Crystal & Space group & System & Functional & Remark & Total magnetic moment per atom [μ_B/atom] & experimental value \\
\hline
pyrochlore V2Lu2O7 & - & at 6 GPa & r2SCAN-L & - & 0.18 & V2Lu2O7 (pyrochlore, Fd-3m) at ambient pressure: saturation moment per atom 0.169 μB (4.2 K) \\
Ni2Au & I4/mmm & - & HSE12 & doubtful: it relaxed to a cell whose proportions differ from the given one's by over 8% & 0.69 & - \\
orthorhombic AgCuNi2C8N8 & Amm2 & - & rVV10 & - & 0.00 & - \\
cubic ZnMn3C & Pm-3m & -2.4% biaxial strain in the (110) plane & PBEsol & - & 1.04 & unstrained ZnMn3C (cubic perovskite, Pm-3m): saturation moment per atom 0.942 μB (ferromagnetic cubic phase, extrapolated from 231 K) \\
MnCo2CuN & P4/mmm & - & LDA & - & 0.83 & - \\
monoclinic TiCrNaS4 & Cm & at 2.5 GPa & r2SCAN & - & 0.43 & - \\
rhombohedral Fe2LiIO6 & R3 & - & HISS & - & 0.00 & - \\
orthorhombic Al3Co2Mn & Cmmm & - & r2SCAN & not the ground state & 0.00 & - \\